Formula; Symmetry; Case; lab value; Theory; Remark; Result
Ru5Si4W; No. 123; -; -; PET-MAD-S 1.6 (machine-learned potential); -; bulk modulus B 239 GPa
V6AlSn; Pm-3; -; -; AM05; -; density of states within about 0.2 eV of the Fermi energy 1.789 states/eV per atom
C2CaN2Se2; No. 15; -; -; GW (G₀W₀@r2SCAN); -; computed smallest direct gap 5.421 eV
AgAs3Ti2; No. 115; -; -; hybrid DFT (HSE06); -; V/N 17 A^3/atom
Hf2NiGa3; R-3m; -; -; DFT (r2SCAN); -; "ρ 11.01 g/cm^3; average nearest-neighbor distance 2.657 angstrom; lattice constant a 5.172 angstrom; cell parameter along the c axis 12.20 angstrom; average of the 6 shortest interatomic distances from the Ga site 2.565 angstrom"
CsCl-type CaPd; Pm-3m; -; -; PET-OMAD-S (machine-learned potential); -; V/N 21 A^3/atom
AgAlS2; No. 156; +3.38% shear strain between [0001] and [11-20]; unstrained AgAlS2 (chalcopyrite, I-42d): band gap = 3.13 eV; GLLB-SC; -; computed smallest direct gap 3.184 eV
PdPt2Se8Sn; No. 2; -; -; HSE06+D3(BJ); -; "density of states within about 0.4 eV of the Fermi energy 0.145 states/eV per atom; E_mix (ref. PtPdSe4 and PtSnSe4, both C2/m) 7.503 meV atom⁻¹"
BaMgTe2; No. 166; -; -; DFT (LDA); -; bulk modulus B 43 GPa
GeO4Ti; No. 65; -1.5% uniaxial strain along [001]; -; BLYP; -; computed smallest direct gap 1.057 eV
L12 CrPt3; No. 221; -; -; SevenNet-l3i5 (machine-learned potential); -; frequency of the lowest Γ-point optical mode (negative values denote imaginary frequencies) 117.2 cm⁻¹
CoSiV; No. 216; +2.4% biaxial strain in the (001) plane; -; PET-OMat-S (machine-learned potential); without LO-TO splitting; highest Γ-point phonon frequency 364 cm⁻¹
MgZr; No. 129; -; -; hybrid DFT (HSE06); -; "density of states within about 0.2 eV of the Fermi energy 0.424 states/eV per atom; average Fermi velocity 5.092 10⁵ m/s"
Ta2GaC; R-3m; -; -; GAM; -; "(ρλ)_ab 9.158 10⁻¹⁶ Ω m²; ρ0λ along c 11.27 10⁻¹⁶ Ω m²; energy difference ΔE with respect to the R3m phase 119.3 meV atom⁻¹"
Co3Pt; No. 221; -; -; HSEsol; -; bulk modulus B 152 GPa
Ba2CaO8Ta2; No. 166; -; -; DFT (LDA); doubtful: it includes the strain energy of another functional's geometry; ΔEf -3.2 eV/atom
Cu3S4Ti; No. 121; -; -; DFT (PBEsol); -; "density of states within about 0.2 eV of the Fermi energy 0.907 states/eV per atom; Hill shear modulus 10.63 GPa; VRH-averaged elastic modulus E 30.71 GPa; C11 97.70 GPa; C12 87.98 GPa; C13 86.72 GPa"
HfMgPtRh; No. 119; -; -; DFT (r2SCAN); -; "density of states within about 0.2 eV of the Fermi energy 0.321 states/eV per atom; average Fermi velocity 6.554 10⁵ m/s; isotropically averaged Drude plasma energy 5.030 eV; direction-averaged ρλ 14.86 10⁻¹⁶ Ω m²; ρ0λ along c 6.453 10⁻¹⁶ Ω m²"
SiGe9; I-4m2; -1.6% uniaxial strain along [110]; -; Tersoff (force field); -; V/N 22 A^3/atom
O8ScSi2Ta; No. 82; -; -; DFT (PBEsol); -; "C13 143.4 GPa; C33 332.3 GPa; C44 86.80 GPa; Poisson's ratio (Hill) 0.304; longitudinal sound velocity vl (polycrystalline) 7.984 km/s; vt (polycrystal) 4.235 km/s"
BaGa2In2SrZn4; No. 38; on the lattice of BaSrMg4In2Ga2; -; DFT (r2SCAN); -; frequency of the lowest Γ-point optical mode (negative values denote imaginary frequencies) 19.57 cm⁻¹
Cl4Cs2I2Te; No. 139; -; -; PET-OMat-S (machine-learned potential); -; V/N 41 A^3/atom
In2AlAs3; P-3m1; -; -; PET-MAD-S 1.6 (machine-learned potential); -; bulk modulus B 70 GPa
CoMnNiZn; No. 216; -; -; HISS; "doubtful; without LO-TO splitting"; highest Γ-point phonon frequency 249 cm⁻¹